Calculated properties

Ba5Ta4O15 in P-3m1 was studied in BLYP, where its formation energy per atom equals -3.2 eV/atom.